{"compound": "O6SnSr2Zr", "space_group": "Pm, monoclinic", "method": "r²SCAN", "remark": "doubtful", "harmonic mean of the directional hole effective masses [m_0]": 4.111}
{"compound": "rhombohedral MoS2", "system": "uniaxial ε_[11-20] = +3%, ε_⊥ = 0", "method": "B3LYP", "computed lowest direct bandgap [eV]": 2.455}
{"compound": "SiC", "space_group": "P3m1", "system": "-1.5% biaxial strain in the (11-20) plane", "method": "GFN1-xTB (tight binding)", "softest optical mode frequency at q = 0 (negative if unstable) [cm^-1]": 143.7}
{"compound": "MgO6Zn5", "space_group": "P3m1, trigonal", "method": "MACE-MPA-0+D3(BJ) (machine-learned potential)", "volume per atom [Å³ per atom]": 12}
{"compound": "AgAs2Ca2Cu", "space_group": "P-6m2, hexagonal", "system": "using the Sr2AgCuAs2 cell parameters", "method": "rSCAN", "average DOS within approximately ±0.2 eV of the Fermi level [states/eV per atom]": 0.027}
{"compound": "Pd2PtSe6", "space_group": "R-3, rhombohedral", "method": "HSE12", "average DOS within approximately ±0.4 eV of the Fermi level [states/eV per atom]": 0.241}
{"compound": "LaPdP", "space_group": "P-6m2", "method": "r²SCAN", "formation energy per atom [eV per atom]": -1.4}
{"compound": "PdTa2", "space_group": "I4/mcm, tetragonal", "method": "HSE06", "computed band-gap energy [eV]": 0.0}
{"compound": "CuRhScZr", "space_group": "F-43m, cubic", "system": "at p = 12 GPa", "method": "HSE06", "volume per atom [Å³ per atom]": 16}
{"compound": "ClHNa2O", "space_group": "P2_1/m, monoclinic", "method": "HSE06", "electron band mass [m_0]": 0.44}
{"compound": "F6LiSrZn", "space_group": "P312, trigonal", "system": "+1.5% (0001) biaxial strain, out-of-plane dimension fixed", "method": "GGA-PBEsol", "softest optical mode frequency at q = 0 (negative if unstable) [cm^-1]": 85.03}
{"compound": "AgTi2Zn", "space_group": "I4/mmm, tetragonal", "method": "WC", "average DOS within approximately ±0.2 eV of the Fermi level [states/eV per atom]": 1.166, "mean Fermi velocity ⟨v_F⟩ [10⁵ m/s]": 3.658}